Within RPBE, substitutional Cl on the Co sublattice at the B20 CoSi(001)/Ti(0001) coincidence interface (one solute atom per 1.15 nm², matched at 6:15 surface cells, rotated by 0°, Ti strained by 3.4% and -0.5%) (remark: not checked against measurements; an idealized interface, with no sites tried inside the Ti; the partner has distorted; a lower, rearranged form isn't counted; the interface was relaxed in a higher electronic state; the solute relaxes over 1 Å off that site) is found to have a segregation energy from a substitutional site in bulk CoSi (negative if bound) (most stable site) of -5.15 eV.